Calculated properties

Ti<sub>3</sub>B<sub>2</sub>O (C2/c) was studied in DFT-HSE06, where its computed electronic band gap equals 0.00 eV.
Within DFT-HSE06, PdSiSe3 (C2/m) (+2% uniaxial strain along [100]) is found to have a computed electronic band gap of 1.90 eV.